Simulation summary

With vdW-DF2, we obtain for the (100) Pt5NiGeSi2 surface (space group I-4m2) (7.8 Å film) (remark: doubtful: it includes the strain energy of another functional's geometry) a specific surface energy of 0.92 J m⁻².

Calculations on the (100) TiRh5Zn2 surface (space group I4/mmm) (9.8 Å film) with HSE yield a theoretical energy gap of 0.00 eV.

With GGA-PBEsol, we obtain for La5As4Bi (space group R-3m) a bulk elastic modulus of 67 GPa.

With r²SCAN, we obtain for aluminum incorporated on the chromium sublattice in β-Cr2N (space group P-31m) (1 in 18) a cell parameter a of 4.744 angstrom, a lattice parameter c of 4.398 angstrom and a ΔV_atom/V_atom of 0.436 %.

Calculations on the (110) TiNb2Mn3 surface (space group P4/mmm) (4.2 Å film) with r²SCAN (remark: doubtful) yield a magnetic moment of 0.84 Bohr magnetons per atom.

Calculations on Co3PdZr2Si4 (space group C222) with TPSS (remark: doubtful: it includes the strain energy of another functional's geometry) yield a Co2ZrSi2–Pd2ZrSi2 mixing energy (I4/mmm endmembers as reference) of 30.03 meV/atom.

With PBEsol+DMFT, we obtain for the (001) CaNi4Si6 surface (space group I-42m) (8.4 Å film) a largest persistent d-electron local moment in the paramagnet of 0.037 Bohr magnetons, a largest instantaneous d-shell magnetic moment of 0.965 Bohr magnetons and a mass enhancement m*/m of 1.081.

With GGA-PBEsol, we obtain for the (100) Ba2InO4 surface (space group I4/mmm) (10.5 Å film) a work function φ of 4.62 eV.

With r2SCAN+D3(BJ)-ATM, we obtain for Pd2AuAg2In2 (space group C2/m) a near-Fermi-level density of states (DOS, window half-width ≈ 0.2 eV) of 0.302 states/eV per atom.

With GGA-PBEsol, we obtain for ScSe (space group P63/mmc) a near-Fermi-level density of states (DOS, window half-width ≈ 0.4 eV) of 0.474 states/eV per atom.

Calculations on gallium incorporated on the germanium sublattice (site 3 of 7) in ordered Sn0.4375Ge0.4375Si0.125 (space group P3m1) (1 in 21) with GGA-PBEsol yield a ΔE_sub of 0.08 eV.

With GGA-PBEsol, we obtain for Ta substituting for Ti (14-fold site) in Ti3VCo4 (space group P4/mmm) (1 in 12) a near-Fermi-level density of states (DOS, window half-width ≈ 0.4 eV) of 1.158 states/eV per atom, a spin polarization near the Fermi level of 19.31 %, a total spin magnetic moment of the cell of 17.47 Bohr magnetons and a largest local spin magnetic moment μ_spin of 1.116 Bohr magnetons.